Simulation summary

When the aqueous cleavage of the Si-O bond of Si(OSiH3)(OH)2-OSiH3 (a cluster model of SiO2) by H3PO4 (3 further explicit waters, etchant at 1 mol/L, associative path) is calculated with r²SCAN-D4/SMD//B3LYP-D4 (remark: this method missed its lab check), the ΔG at 25 °C from the separated reactants to the first transition state (Si–O bond formation with hydrogen transfer) is 49.3 kJ mol⁻¹.
When Ge–N bond cleavage in GeF3-NH2 (a cluster model of the oxidized germanium nitride surface) by F⁻ in aqueous solution (3 further explicit waters, etchant at 1 mol/L, associative path) is calculated with LC-ωPBE-D3(BJ)/SMD//B3LYP-D4 (remark: this method missed its lab check; no saddle was found, so a constrained structure stands in for it), the G(TS1) − G(separated reactants) for Ge–O formation at 25 °C is 32.8 kJ mol⁻¹.